First-principles data

DFT-PBEsol run on orthorhombic Mg2NiO3 (Immm, #71), -0.5% uniaxial strain along [100] finished: highest Γ-point phonon frequency of the simulation cell = 540.5 cm-1, maximum spin magnetic moment on a single atom = 1.450 μB, E(ε) − E(0) = 0.207 meV atom⁻¹, σ (uniaxial, tension positive) = -1.454 GPa
DFT-PBEsol run on tetragonal Sc2Rh2TeS (P-4m2, #115) finished: highest Γ-point phonon frequency of the simulation cell = 287.5 cm-1, E_mix (ref. ScRhTe and ScRhS, both F-43m) = 49.75 meV atom⁻¹
r2SCAN+D3(BJ) run on monoclinic SbSeI (C2/m, #12) finished: highest Γ-point phonon frequency of the simulation cell = 202.8 cm-1
DFT-PBEsol run on monoclinic YAuS2 (C2/m, #12) finished: highest Γ-point phonon frequency of the simulation cell = 406.1 cm-1
DFT-r2SCAN run on monoclinic Sn2SeS3 (C2, #5) finished: highest Γ-point phonon frequency of the simulation cell = 352.8 cm-1, E_mix (ref. SnSe2 and SnS2, both I-42d) = 1.592 meV atom⁻¹
DFT-r2SCAN run on tetragonal GeO2 (I41/amd, #141) finished: highest Γ-point phonon frequency of the simulation cell = 831.4 cm-1
DFT-r2SCAN run on monoclinic Cu2ZnGeSeS2Te (Cm, #8) finished: highest Γ-point phonon frequency of the simulation cell = 319.0 cm-1, E_mix (ref. Cu2ZnGeS3Te and Cu2ZnGeSe3Te, both Cm) = 9.008 meV atom⁻¹
PET-MAD-S 1.6 (machine-learned potential) run on tetragonal Hf2PdSb3 (P-4m2, #115) finished: highest Γ-point phonon frequency of the simulation cell = 178.5 cm-1